DFT results

[r²SCAN+rVV10] sp²-bonded amorphous BN, reaction B-N + HCl → B-Cl + H-N of one molecule with one B-N bond, product, from one representative scissile bond (1.46 Å) with the attacked B centre bound to 3 N and the leaving-group N bound to 3 B at 121° and 129° to the scissile bond (remark: the glass is a bond-switching model; the molecule splits at another bond first): B–N distance (attacked atom to leaving atom) = 2.34 angstrom, B–Cl distance (attacked atom to the molecule's Cl) = 1.78 angstrom, Cl(molecule)–H(transferred) distance = 2.43 angstrom, distance between the leaving N and the transferred H = 1.01 angstrom